{"formula": "Si₂Cl₆ adsorbed on OH-terminated 4H-SiC(0001), with one OH on each top Si atom", "case": "1.02 intact molecules per nm²", "xc": "ωB97M-V//r2SCAN+rVV10", "remark": "not checked against measurements; an idealized termination", "ΔE_ads (negative means binding) [eV]": -0.57}
{"formula": "adsorbate cyclo[C(CH₂CH₃)(SiCl₃)CHCHCHCH] on a NiSi(111) slab with Ni and Si both in the terminating layer", "xc": "RPBE//rev-vdW-DF2", "remark": "the same calculation in rev-vdW-DF2 missed its lab check", "binding energy to the surface (negative if bound) [eV]": -0.06, "formation energy referenced to gas-phase CH₄, SiH₄, HCl and H₂ [eV]": 6.14}
{"formula": "SiCl₂ on beta-Si₃N₄ (0001) having 6.0 NH₂/nm² plus 6.0 NH/nm²", "case": "0.67 intact molecules per nm²", "xc": "rev-vdW-DF2//r2SCAN+rVV10", "remark": "not checked against measurements; at best metastable, as a reacted form is lower in r2SCAN+rVV10", "ΔE_ads (negative means binding) [eV]": -1.48}
{"formula": "HI adsorbate on γ-phase TiAl(110) with Al termination", "xc": "r2SCAN+rVV10//rev-vdW-DF2", "remark": "the same calculation in rev-vdW-DF2 missed its lab check; the slab's lower magnetic state isn't used", "binding energy to the surface (negative if bound) [eV]": -0.27}
{"formula": "H₂ adsorbed on the hydrogen-terminated Si₀.₅Ge₀.₅(100) surface with a (2×1) dimer reconstruction and a single H on each dimer atom", "case": "0.82 intact molecules per nm²", "xc": "r2SCAN+rVV10", "remark": "not checked against measurements; has an imaginary mode, so may not be a minimum; one random arrangement of the alloy", "ΔE_ads (negative means binding) [eV]": -0.05}
{"formula": "CF adsorbed on a bare RuAl(110) slab", "case": "1.00 intact molecules per nm²", "xc": "vdW-DF2", "remark": "the same calculation in r2SCAN+rVV10 missed its lab check; at best metastable, as a reacted form is lower in r2SCAN+rVV10", "ΔE_ads (negative means binding) [eV]": -4.28}
{"formula": "HfCl4 adsorbed on α-quartz SiO2(0001) with 9.7 geminal silanols per nm²", "case": "coverage 0.70 per nm², intact", "xc": "r2SCAN+rVV10", "remark": "this method missed its lab check", "ΔE_ads (negative means binding) [eV]": -1.20}
{"formula": "CH₂F₂ on fluorinated alpha-Al₂O₃(0001) with 15.3 bridge-bonded F per nm²", "case": "0.73 intact molecules per nm²", "xc": "r2SCAN+rVV10", "remark": "not checked against measurements", "ΔE_ads (negative means binding) [eV]": -0.21}
{"formula": "NH₃ on the hydroxylated (-111) facet of monoclinic-phase HfO₂ bearing both terminal (2.3 nm⁻²) and bridging (2.3 nm⁻²) OH", "case": "0.76 intact molecules per nm²", "xc": "RPA@PBEsol//r2SCAN+rVV10", "remark": "not checked against measurements", "ΔE_ads (negative means binding) [eV]": -1.37}
{"formula": "Al(CH3CH(CH2)CH3)Cl2 adsorbed on Al/Ni-terminated NiAl(110)", "xc": "optB88-vdW//rev-vdW-DF2", "remark": "the same calculation in rev-vdW-DF2 missed its lab check", "binding energy to the surface (negative if bound) [eV]": -1.86, "reaction energy to form it from solid aluminum and gaseous CH₄, HCl and H₂ [eV]": -1.73}
{"formula": "HfCp(NMe2)3 adsorbed on chlorinated rutile TiO2(110), with 2.6 terminal Cl and 2.6 bridging Cl per nm²", "case": "0.87 intact molecules per nm²", "xc": "rev-vdW-DF2//r2SCAN+rVV10", "remark": "not checked against measurements; the gap nearly closes, so it's sensitive to the cell and method; depends on the slab's thickness", "ΔE_ads (negative means binding) [eV]": -1.19}
{"formula": "cyclo[C(CH₂CH₃)(SiI₃)CHCHCHCH]* on Ru/Si-terminated CsCl-type RuSi(110)", "xc": "optB88-vdW//rev-vdW-DF2", "remark": "the same calculation in rev-vdW-DF2 missed its lab check", "binding energy to the surface (negative if bound) [eV]": -1.47, "formation energy referenced to gas-phase CH₄, SiH₄, HI and H₂ [eV]": 3.43}
{"formula": "SiF₄ on Si(100)-(2×1) with each dimer atom capped by a single F", "case": "0.85 intact molecules per nm²", "xc": "RPBE-D3//r2SCAN+rVV10", "remark": "not checked against measurements", "ΔE_ads (negative means binding) [eV]": -0.20}
{"formula": "Mo(N(CH3)2)4 adsorbed on Mo(110) precovered with 14.3 Si per nm²", "case": "supercell area of 1.75 nm²", "xc": "r2SCAN+rVV10//rev-vdW-DF2", "remark": "the same calculation in rev-vdW-DF2 missed its lab check on clean surfaces; includes a transfer of charge that depends on the cell, and is probably overstated", "binding energy to the surface (negative if bound) [eV]": -1.54}
{"formula": "CH₃CCH on (010)-oriented ScSi with a mixed Sc/Si terminating layer (crystal axes chosen so that c < a < b)", "xc": "optB88-vdW//rev-vdW-DF2", "remark": "the same calculation in rev-vdW-DF2 missed its lab check", "binding energy to the surface (negative if bound) [eV]": -1.80, "E_form using CH₄ gas and H₂ gas as references [eV]": 2.97}
{"formula": "H₂ on Si/Ir(111) at an Si precoverage of 16.5 atoms/nm²", "case": "supercell area of 1.03 nm²", "xc": "optB88-vdW//rev-vdW-DF2", "remark": "the same calculation in rev-vdW-DF2 missed its lab check on clean surfaces; the surface itself rearranges; the layer has a lower arrangement that the search missed; the layer is metastable", "binding energy to the surface (negative if bound) [eV]": -0.18, "ΔΔE_ads vs. clean surface (positive = weaker binding) [eV]": -0.12}
{"formula": "Al(CH₃CH(CH₂)CH₃)2Cl/Al₃Ti(110) (Al-terminated)", "xc": "rev-vdW-DF2", "remark": "this method missed its lab check; some starts fell apart, so it may be short-lived", "binding energy to the surface (negative if bound) [eV]": -1.46, "reaction energy to form it from solid aluminum and gaseous CH₄, HCl and H₂ [eV]": 2.54}
{"formula": "O₃/Ru(0001) with 2.5 acac nm⁻² preadsorbed", "case": "1.59 nm² cell, acac: acetylacetonate", "xc": "RPBE//rev-vdW-DF2", "remark": "the same calculation in rev-vdW-DF2 missed its lab check on clean surfaces; includes a transfer of charge that depends on the cell, and is probably overstated; an adsorbed state may be short-lived; only a state on top of the layer, and a chemisorbed one may have been missed; it may split as it lands", "binding energy to the surface (negative if bound) [eV]": -0.67}
{"formula": "atomic I adsorbed on N-terminated ε-TaN(10-11)", "xc": "optB88-vdW//rev-vdW-DF2", "remark": "the same calculation in rev-vdW-DF2 missed its lab check", "binding energy to the surface (negative if bound) [eV]": -3.82, "E_form using HI gas and H₂ gas as references [eV]": -2.74}
{"formula": "AlMe2Cl adsorbed on GaN(0001), with three Cl for every four top Ga atoms", "case": "0.95 intact molecules per nm²", "xc": "RPBE-D3//r2SCAN+rVV10", "remark": "not checked against measurements; the slab has an unscreened polarization field; counts from the monomer, though the vapour can be largely dimers; at best metastable, as a reacted form is lower in r2SCAN+rVV10; a bond of the surface opens", "ΔE_ads (negative means binding) [eV]": -0.49}
{"formula": "AlEt3 adsorbed on fluorinated wurtzite ZnO(10-10), with 11.9 F per nm²", "case": "0.75 intact molecules per nm²", "xc": "r2SCAN+rVV10", "remark": "not checked against measurements; counts from the monomer, though the vapour can be largely dimers; the surface is metastable, as it has a lower form; a bond of the surface opens", "ΔE_ads (negative means binding) [eV]": -1.91}
{"formula": "adsorbed H₂ on a bare monoclinic ZrO₂ (-111) surface", "case": "0.75 intact molecules per nm²", "xc": "HSE06-D3//r2SCAN+rVV10", "ΔE_ads (negative means binding) [eV]": -0.20}
{"formula": "SiI₃N(C(CH₃)(NCH₃))(CH₃) adsorbed on Si-terminated CoSi₂(111)", "xc": "RPBE//rev-vdW-DF2", "remark": "the same calculation in rev-vdW-DF2 missed its lab check; a lower, chelated state may have been missed", "binding energy to the surface (negative if bound) [eV]": 0.62, "formation energy referenced to gas-phase CH₄, NH₃, SiH₄, HI and H₂ [eV]": 3.93}
{"formula": "atomic O adsorbed on W(110), with half a layer of O in threefold hollows (2×1)", "case": "0.88/nm² coverage", "xc": "RPA@PBEsol//r2SCAN+rVV10", "remark": "not checked against measurements; a bond of the surface opens", "ΔE_ads (negative means binding) [eV]": -6.22}